Computed values

r²SCAN predicts that a (110)-oriented ZnLi2GeO4 surface in Pmn21 (8.2 Å thick) has a surface energy γ of 0.8 J/m2.

PBEsol+D3 predicts that the (11-20) surface of In3Al2PSb4 in R3m (6.6 Å film) (remark: doubtful: it includes the strain energy of another functional's geometry) has a surface energy γ of 0.7 J/m2.

HSE predicts that the (10-10) surface of NaN3 in R-3m (10.5 Å film) has a surface energy γ of 0.4 J/m2.

r²SCAN predicts that a (100)-oriented CdAg2SiS4 surface in I-42m (8.3 Å thick) has a surface energy γ of 0.8 J/m2.

r²SCAN predicts that the (110) surface of InAlP2 in I-42d (6.0 Å film) has a surface energy γ of 0.9 J/m2.

GGA-PBEsol predicts that the (110) surface of VMn2Ga in Fm-3m (8.1 Å film) (remark: doubtful) has a surface energy γ of 2.5 J/m2.

LDA gives a (100)-oriented ZrLi2O3 surface in Cmmm (8.4 Å thick) (remark: doubtful: it includes the strain energy of another functional's geometry) a surface energy γ of 1.0 J/m2.

r²SCAN+SOC predicts that the (100) surface of Pb5Se4Te in I4/mmm (8.7 Å film) (remark: doubtful: it includes the strain energy of another functional's geometry) has a surface energy γ of 0.2 J/m2.

GGA-PBEsol gives a (11-20)-oriented CaSb surface in R3m (9.7 Å thick) a surface energy γ of 0.7 J/m2.

PET-OMat-S (machine-learned potential) predicts that a (101)-oriented Cr8Mo surface in I4/mmm (5.4 Å thick) has a surface energy γ of 3.3 J/m2.

HSE gives a (10-10)-oriented Pd3MnMg2 surface in P-3m1 (7.6 Å thick) (remark: not the ground state; doubtful: it includes the strain energy of another functional's geometry) a surface energy γ of 1.4 J/m2.

LDA gives the (11-20) surface of ZnInPS in R3m (8.0 Å film) (remark: doubtful: it includes the strain energy of another functional's geometry) a surface energy γ of 0.6 J/m2.

LDA predicts that a (010)-oriented Ni2CoTe2 surface in Ibam (10.4 Å thick) (remark: doubtful: it includes the strain energy of another functional's geometry) has a surface energy γ of 0.6 J/m2.

HSE predicts that a (100)-oriented RuSrPF surface in P4/nmm (8.0 Å thick) (remark: doubtful: it includes the strain energy of another functional's geometry) has a surface energy γ of 1.3 J/m2.

r²SCAN+SOC gives a (001)-oriented Ru5Y6Mg surface in Immm (21.6 Å thick) (remark: doubtful: it includes the strain energy of another functional's geometry) a surface energy γ of 1.7 J/m2.

GGA-PBEsol gives a (10-10)-oriented ZnRuLa surface in P-62m (12.0 Å thick) a surface energy γ of 1.2 J/m2.

HSE predicts that a (11-20)-oriented VTaHfC2 surface in R3m (7.8 Å thick) (remark: doubtful: it includes the strain energy of another functional's geometry) has a surface energy γ of 3.2 J/m2.

HISS+SOC gives a (010)-oriented HgCd2O3 surface in Imm2 (10.8 Å thick) (remark: doubtful: it includes the strain energy of another functional's geometry) a surface energy γ of 0.8 J/m2.

PET-OMat-S+D3(BJ) (machine-learned potential) gives a (11-20)-oriented CaSrNI surface in R-3m (9.6 Å thick) a surface energy γ of 0.7 J/m2.

AM05 gives a (110)-oriented NiPdCo4 surface in Amm2 (6.4 Å thick) (remark: doubtful: it includes the strain energy of another functional's geometry) a surface energy γ of 2.8 J/m2.

r²SCAN+SOC gives a (110)-oriented CuAgYLa surface in P4mm (10.0 Å thick) (remark: doubtful: it includes the strain energy of another functional's geometry) a surface energy γ of 0.9 J/m2.

r²SCAN+rVV10 gives a (110)-oriented Sn3RhCa3 surface in C2/m (8.4 Å thick) (remark: doubtful: it includes the strain energy of another functional's geometry) a surface energy γ of 1.0 J/m2.

r²SCAN gives a (11-20)-oriented Sn2Ge3SeTe4 surface in R3m (6.5 Å thick) (remark: doubtful: the cell's symmetry or starting geometry may have kept it from a lower structure) a surface energy γ of 0.3 J/m2.

HSE predicts that a (100)-oriented AlAu surface in Pnma (9.3 Å thick) (remark: doubtful: it includes the strain energy of another functional's geometry) has a surface energy γ of 1.2 J/m2.